First-principles data

## Cu (Fm-3m), diffusion of the Mn_Cu-V_Cu complex, path: the lowest for long-range travel
r²SCAN results
remark: a rival form or path lies close; the same calculation in PBEsol missed its lab check
lowest principal value of the elastic dipole difference, saddle point minus orientation-averaged ground state (positive = expansive): -1.0 eV
intermediate principal value of the saddle-point elastic dipole tensor relative to the orientation-averaged ground state (positive = expansive): 0.2 eV
largest principal value of the saddle-point elastic dipole tensor relative to the orientationally averaged ground-state dipole tensor (positive for lattice expansion): 5.9 eV

## α-Al2O3 (R-3c), Ag migration by the interstitial mechanism, path: the lowest for long-range travel within one plane, charge +1
HSE results
remark: a rival form or path lies close; not checked against measurements
lowest principal value of the elastic dipole difference, saddle point minus orientation-averaged ground state (positive = expansive): -7.4 eV
intermediate principal value of the saddle-point elastic dipole tensor relative to the orientation-averaged ground state (positive = expansive): -3.2 eV
largest principal value of the saddle-point elastic dipole tensor relative to the orientationally averaged ground-state dipole tensor (positive for lattice expansion): 9.2 eV

## wurtzite AlN, Sn_i diffusion, path: the lowest for long-range travel within one plane, charge 0
r²SCAN results
remark: depends on the cell's size; a rival form or path lies close; not checked against measurements
lowest principal value of the elastic dipole difference, saddle point minus orientation-averaged ground state (positive = expansive): -9.7 eV
intermediate principal value of the saddle-point elastic dipole tensor relative to the orientation-averaged ground state (positive = expansive): -5.9 eV
largest principal value of the saddle-point elastic dipole tensor relative to the orientationally averaged ground-state dipole tensor (positive for lattice expansion): 15.4 eV

## c-Si, Co_i diffusion, path: the lowest for long-range travel, charge +1
GGA-PBEsol results
remark: the same calculation in r2SCAN missed its lab check
lowest principal value of the elastic dipole difference, saddle point minus orientation-averaged ground state (positive = expansive): -1.5 eV
intermediate principal value of the saddle-point elastic dipole tensor relative to the orientation-averaged ground state (positive = expansive): -1.5 eV
largest principal value of the saddle-point elastic dipole tensor relative to the orientationally averaged ground-state dipole tensor (positive for lattice expansion): 5.7 eV

## CaF2-type CoSi2, diffusion of the B_Si-V_Si complex, path: the lowest for long-range travel
RPBE results
remark: a rival form or path lies close; not checked against measurements
lowest principal value of the elastic dipole difference, saddle point minus orientation-averaged ground state (positive = expansive): -4.0 eV
intermediate principal value of the saddle-point elastic dipole tensor relative to the orientation-averaged ground state (positive = expansive): -0.9 eV
largest principal value of the saddle-point elastic dipole tensor relative to the orientationally averaged ground-state dipole tensor (positive for lattice expansion): 13.4 eV

## hcp Ru, C_i diffusion, path: the lowest for long-range travel along one line
GGA-PBEsol results
remark: a rival form or path lies close; this method missed its lab check
lowest principal value of the elastic dipole difference, saddle point minus orientation-averaged ground state (positive = expansive): -10.4 eV
intermediate principal value of the saddle-point elastic dipole tensor relative to the orientation-averaged ground state (positive = expansive): 11.0 eV
largest principal value of the saddle-point elastic dipole tensor relative to the orientationally averaged ground-state dipole tensor (positive for lattice expansion): 11.0 eV

## zinc-blende SiC, Co_i diffusion, path: the lowest for long-range travel, charge 0
GGA-PBEsol results
remark: not checked against measurements
lowest principal value of the elastic dipole difference, saddle point minus orientation-averaged ground state (positive = expansive): -4.6 eV
intermediate principal value of the saddle-point elastic dipole tensor relative to the orientation-averaged ground state (positive = expansive): 11.3 eV
largest principal value of the saddle-point elastic dipole tensor relative to the orientationally averaged ground-state dipole tensor (positive for lattice expansion): 11.4 eV

## hexagonal GaN, diffusion of the B_Ga-V_Ga complex, path: the lowest for long-range travel, charge -3
GGA-PBEsol results
remark: a rival form or path lies close; not checked against measurements
lowest principal value of the elastic dipole difference, saddle point minus orientation-averaged ground state (positive = expansive): 3.3 eV
intermediate principal value of the saddle-point elastic dipole tensor relative to the orientation-averaged ground state (positive = expansive): 7.2 eV
largest principal value of the saddle-point elastic dipole tensor relative to the orientationally averaged ground-state dipole tensor (positive for lattice expansion): 13.5 eV

## C (Fd-3m), Au migration by the interstitial mechanism, path: the lowest for long-range travel, charge -1
HSE results
remark: the same calculation in r2SCAN missed its lab check
lowest principal value of the elastic dipole difference, saddle point minus orientation-averaged ground state (positive = expansive): -37.6 eV
intermediate principal value of the saddle-point elastic dipole tensor relative to the orientation-averaged ground state (positive = expansive): -16.6 eV
largest principal value of the saddle-point elastic dipole tensor relative to the orientationally averaged ground-state dipole tensor (positive for lattice expansion): 64.2 eV

## bixbyite In2O3 (Ia-3), C migration by the vacancy mechanism, path: the lowest for long-range travel, on O's site, paired with a vacancy of O, charge 0
HSE results
remark: depends on the cell's size; a rival form or path lies close; not checked against measurements
lowest principal value of the elastic dipole difference, saddle point minus orientation-averaged ground state (positive = expansive): -7.4 eV
intermediate principal value of the saddle-point elastic dipole tensor relative to the orientation-averaged ground state (positive = expansive): 4.1 eV
largest principal value of the saddle-point elastic dipole tensor relative to the orientationally averaged ground-state dipole tensor (positive for lattice expansion): 9.5 eV

## anatase (TiO2), Li_i diffusion, path: the lowest for long-range travel, charge +1
GGA-PBEsol results
remark: not checked against measurements
lowest principal value of the elastic dipole difference, saddle point minus orientation-averaged ground state (positive = expansive): -4.5 eV
intermediate principal value of the saddle-point elastic dipole tensor relative to the orientation-averaged ground state (positive = expansive): 1.4 eV
largest principal value of the saddle-point elastic dipole tensor relative to the orientationally averaged ground-state dipole tensor (positive for lattice expansion): 3.8 eV

## monoclinic HfO2 (P21/c), Mn migration by the interstitial mechanism, path: the lowest for long-range travel within one plane, charge +3
GGA-PBEsol results
remark: a rival form or path lies close; the supercell may bias an open shell's anisotropy; not checked against measurements
lowest principal value of the elastic dipole difference, saddle point minus orientation-averaged ground state (positive = expansive): 8.2 eV
intermediate principal value of the saddle-point elastic dipole tensor relative to the orientation-averaged ground state (positive = expansive): 16.2 eV
largest principal value of the saddle-point elastic dipole tensor relative to the orientationally averaged ground-state dipole tensor (positive for lattice expansion): 28.9 eV

## rutile GeO2 (P42/mnm), Cu migration by the interstitial mechanism, path: the lowest for long-range travel along one line, charge +2
HSE results
remark: the supercell may bias an open shell's anisotropy; not checked against measurements
lowest principal value of the elastic dipole difference, saddle point minus orientation-averaged ground state (positive = expansive): -0.6 eV
intermediate principal value of the saddle-point elastic dipole tensor relative to the orientation-averaged ground state (positive = expansive): 1.3 eV
largest principal value of the saddle-point elastic dipole tensor relative to the orientationally averaged ground-state dipole tensor (positive for lattice expansion): 1.3 eV

## beta-Ga2O3 (C2/m), diffusion of the S_O-V_O complex, path: the lowest for long-range travel along one line, charge +2
r²SCAN results
remark: not checked against measurements
lowest principal value of the elastic dipole difference, saddle point minus orientation-averaged ground state (positive = expansive): -17.8 eV
intermediate principal value of the saddle-point elastic dipole tensor relative to the orientation-averaged ground state (positive = expansive): 0.7 eV
largest principal value of the saddle-point elastic dipole tensor relative to the orientationally averaged ground-state dipole tensor (positive for lattice expansion): 3.7 eV

## Rh (Fm-3m), B migration by the interstitial mechanism, path: the lowest for long-range travel
RPBE results
remark: the same calculation in PBEsol missed its lab check
lowest principal value of the elastic dipole difference, saddle point minus orientation-averaged ground state (positive = expansive): -0.4 eV
intermediate principal value of the saddle-point elastic dipole tensor relative to the orientation-averaged ground state (positive = expansive): 8.0 eV
largest principal value of the saddle-point elastic dipole tensor relative to the orientationally averaged ground-state dipole tensor (positive for lattice expansion): 8.0 eV

## zinc-blende Si0.5Ge0.5, interstitial vanadium diffusion, an ordered alloy, path: the lowest for long-range travel, charge +2
HSE results
remark: not checked against measurements
lowest principal value of the elastic dipole difference, saddle point minus orientation-averaged ground state (positive = expansive): 1.6 eV
intermediate principal value of the saddle-point elastic dipole tensor relative to the orientation-averaged ground state (positive = expansive): 5.6 eV
largest principal value of the saddle-point elastic dipole tensor relative to the orientationally averaged ground-state dipole tensor (positive for lattice expansion): 6.1 eV